{"compound": "CdZn4O5", "space_group": "Cm", "method": "DFT (PBEsol)", "remark": "doubtful: the gap is so narrow that the bands may be inverted", "hole effective mass (harmonic mean over directions) [m_e]": 0.183}
{"compound": "CuAu-I Ga0.5Al0.5As", "system": "-1.5% uniaxial strain along [100]", "method": "r²SCAN+D4", "hole effective mass (harmonic mean over directions) [m_e]": 0.201, "energy relative to the unstrained structure [meV per atom]": 1.987, "σ_uniaxial (tensile > 0) [GPa]": -1.893}
{"compound": "Cl1 Cs1 O3", "space_group": "Pnma", "method": "DFT (PBEsol)", "remark": "doubtful", "hole effective mass (harmonic mean over directions) [m_e]": 4.920}
{"compound": "ordered Ge0.375Si0.625", "space_group": "Cm", "system": "+1.5% uniaxial strain along [100], other dimensions held", "method": "DFT (PBEsol)", "hole effective mass (harmonic mean over directions) [m_e]": 0.141, "energy relative to the unstrained structure [meV per atom]": 2.536, "σ_uniaxial (tensile > 0) [GPa]": 2.555}
{"compound": "Ba3 O5 Ti1", "space_group": "I4/mcm", "system": "at 4 GPa", "method": "DFT (PBE)", "remark": "doubtful", "hole effective mass (harmonic mean over directions) [m_e]": 1.290}
{"compound": "PbAs2S4", "space_group": "Pnma", "system": "-1.5% uniaxial strain along [001]", "method": "DFT (PBE)", "hole effective mass (harmonic mean over directions) [m_e]": 0.838, "energy relative to the unstrained structure [meV per atom]": 0.579, "σ_uniaxial (tensile > 0) [GPa]": -0.497}
{"compound": "Mg1 O6 Zn5", "space_group": "R3", "system": "+1% biaxial strain in the (0001) plane", "method": "vdW-DF-cx", "hole effective mass (harmonic mean over directions) [m_e]": 0.588}
{"compound": "ordered W0.75Mo0.25S2", "space_group": "Imm2", "system": "-1% uniaxial strain along [100]", "method": "GFN1-xTB (tight binding)", "hole effective mass (harmonic mean over directions) [m_e]": 0.763, "energy relative to the unstrained structure [meV per atom]": 0.996, "σ_uniaxial (tensile > 0) [GPa]": -1.894}
{"compound": "ordered Hf0.75Zr0.25O2", "space_group": "I-42m", "system": "-3% uniaxial strain along [001], other dimensions held", "method": "DFT (PBEsol)", "remark": "doubtful", "hole effective mass (harmonic mean over directions) [m_e]": 1.481}
{"compound": "O6 Pb1 Sn2 Sr1", "space_group": "I-42m", "system": "-1.5% uniaxial strain along [110]", "method": "SCAN", "hole effective mass (harmonic mean over directions) [m_e]": 1.396}
{"compound": "ordered In0.5Al1.5O3", "space_group": "R-3", "method": "DFT (PBEsol)", "remark": "doubtful", "hole effective mass (harmonic mean over directions) [m_e]": 1.335}
{"compound": "KH2PO3S", "space_group": "Cm", "system": "+0.5% biaxial strain in the (010) plane", "method": "optB88-vdW", "remark": "doubtful", "hole effective mass (harmonic mean over directions) [m_e]": 6.189}
{"compound": "Al3 As2 Sb1", "space_group": "I-4m2", "system": "-1.5% uniaxial strain along [001]", "method": "DFT (r2SCAN)", "hole effective mass (harmonic mean over directions) [m_e]": 0.243, "energy relative to the unstrained structure [meV per atom]": 1.232, "σ_uniaxial (tensile > 0) [GPa]": -1.037}
{"compound": "layered LiNbO2", "method": "DFT (PBE)", "hole effective mass (harmonic mean over directions) [m_e]": 0.687}
{"compound": "Mo4 S3 Se2 Te3", "space_group": "Pm", "system": "+3% biaxial strain in the (001) plane", "method": "PBE+D3(BJ)", "hole effective mass (harmonic mean over directions) [m_e]": 0.911, "energy relative to the unstrained structure [meV per atom]": 21.04, "half-trace of the in-plane stress tensor (compression negative) [GPa]": 5.431}
{"compound": "Na3GaF6", "space_group": "Fm-3m", "method": "DFT (PBEsol)", "remark": "doubtful", "hole effective mass (harmonic mean over directions) [m_e]": 3.283}
{"compound": "ordered Sn0.25Ge0.75Cl2", "space_group": "P-6m2", "method": "DFT (PBE)", "hole effective mass (harmonic mean over directions) [m_e]": 2.514}
{"compound": "marcasite-type RuAs2", "space_group": "Pnnm", "system": "+1.5% uniaxial strain along [010], other dimensions held", "method": "DFT (PBEsol)", "hole effective mass (harmonic mean over directions) [m_e]": 0.284, "energy relative to the unstrained structure [meV per atom]": 4.435, "σ_uniaxial (tensile > 0) [GPa]": 5.755}
{"compound": "monoclinic HfO2", "system": "+3% biaxial strain in the (001) plane", "method": "DFT (r2SCAN)", "remark": "doubtful", "hole effective mass (harmonic mean over directions) [m_e]": 2.485}
{"compound": "Ba3 P4 Pb3 S16", "space_group": "C2/m", "method": "DFT (PBE)", "hole effective mass (harmonic mean over directions) [m_e]": 1.102}
{"compound": "Mo4Se5Te3", "space_group": "P3m1", "method": "PBE+D3(BJ)", "remark": "doubtful: the gap is so narrow that the bands may be inverted", "hole effective mass (harmonic mean over directions) [m_e]": 1.269}
{"compound": "B6O", "space_group": "R-3m", "system": "+1.6% uniaxial strain along [1-100]", "method": "r²SCAN+rVV10", "remark": "doubtful", "hole effective mass (harmonic mean over directions) [m_e]": 0.500}
{"compound": "As1 Ir1 S1", "space_group": "Pmn21", "method": "BLYP", "hole effective mass (harmonic mean over directions) [m_e]": 0.469}
{"compound": "Bi3 Ge1 Sb1 Se7", "space_group": "P3m1", "method": "r²SCAN+rVV10", "hole effective mass (harmonic mean over directions) [m_e]": 0.173}
{"compound": "InGa2AlO6", "space_group": "R3", "method": "DFT (LDA)", "remark": "doubtful", "hole effective mass (harmonic mean over directions) [m_e]": 1.613}
{"compound": "Al2 Ga1 N4 Sc1", "space_group": "P-42m", "method": "DFT (PBEsol)", "hole effective mass (harmonic mean over directions) [m_e]": 2.696}
{"compound": "Ga2AlBAs4", "space_group": "Pm", "system": "+1.5% uniaxial strain along [100]", "method": "revPBE+D3(BJ)", "hole effective mass (harmonic mean over directions) [m_e]": 0.113}
{"compound": "Sc2AlGaN4", "space_group": "P3m1", "system": "-1.2% uniaxial strain along [1-100]", "method": "DFT (PBEsol)", "hole effective mass (harmonic mean over directions) [m_e]": 3.944, "energy relative to the unstrained structure [meV per atom]": 0.930, "σ_uniaxial (tensile > 0) [GPa]": -2.105}
{"compound": "Cd6 S5 Se1", "space_group": "P3m1", "method": "LAK", "hole effective mass (harmonic mean over directions) [m_e]": 0.507}
{"compound": "O8 Si1 Ti3", "space_group": "P2/m", "system": "-2.4% biaxial strain in the (001) plane", "method": "GFN1-xTB (tight binding)", "hole effective mass (harmonic mean over directions) [m_e]": 0.975, "energy relative to the unstrained structure [meV per atom]": 10.88, "half-trace of the in-plane stress tensor (compression negative) [GPa]": -8.222}
{"compound": "Al1 In2 N4 Sc1", "space_group": "Cm", "method": "AM05", "hole effective mass (harmonic mean over directions) [m_e]": 1.394}
{"compound": "InGaAs2", "space_group": "Pmn21", "system": "on the lattice of InGaP2", "method": "DFT (PBEsol)", "hole effective mass (harmonic mean over directions) [m_e]": 0.090}